Calculated properties

At the PBE level, HfGeO4 (100) (Cmmm) (slab thickness = 16.5 Å) shows an ionization energy of 7.72 eV.
According to optB88-vdW, AlHfN2F (11-20) (P-6m2) (slab thickness = 8.3 Å) has an ionization energy of 4.18 eV.
According to rev-vdW-DF2, Cs2YAgF6 (110) (Fm-3m) (slab thickness = 6.6 Å) has an ionization energy of 6.37 eV.
At the PBE level, the (11-20) surface of Ga2AlAs3 (P3m1) (8.1 Å film) shows an ionization energy of 5.11 eV.
At the rev-vdW-DF2 level, SiGe (11-20) (P3m1) (6.0 Å film with H-terminated surfaces) shows an ionization energy of 4.91 eV.
At the PBE level, ScAlN2 (11-20) (P3m1) (slab thickness = 10.0 Å) shows an ionization energy of 4.25 eV.
At the PBE level, Al2NP (11-20) (P3m1) (slab thickness = 3.5 Å) (remark: doubtful) shows an ionization energy of 5.86 eV.
At the PBEsol level, a (11-20) thin film of K2PtC2 (roughly 10 angstroms thick, using the ordered phase's crystallographic axes, outermost potassium atoms replaced by cesium) shows an ionization energy of 1.97 eV.
At the rSCAN level, the (11-20) surface of NaLi5P2 (P3m1) (10.8 Å film) shows an ionization energy of 3.60 eV.
At the PBEsol level, HfZr2S6 (0001) (P-3m1) (slab thickness = 8.7 Å) shows an ionization energy of 5.19 eV.
According to PW91, a freestanding sheet of HfSSe (P21/m) (1 layer thick) has an ionization energy of 6.02 eV.
At the PBE level, the (11-20) surface of Si2GeSn (P3m1) (6.2 Å film, hydrogen-capped) shows an ionization energy of 5.09 eV.
At the HSEsol level, the (110) surface of KI (Pm-3m) (9.2 Å film) shows an ionization energy of 5.71 eV. Experiment gives KI (Fm-3m) an ionisation energy of 7 eV (approximate intrinsic photoelectric threshold, photoemission threshold).
At the PBE level, vanadium on the Mo site in a sheet of MoSSe (1-in-12 replacement) (remark: doubtful) shows an ionization energy of 5.21 eV.
At the HSE06 level, Pb4SnTe5 (11-20) (R-3m) (slab thickness = 4.5 Å) shows an ionization energy of 5.01 eV.
According to PBEsol, GaAlAs2 (010) (Pmc21) (slab thickness = 20.8 Å) has an ionization energy of 5.09 eV.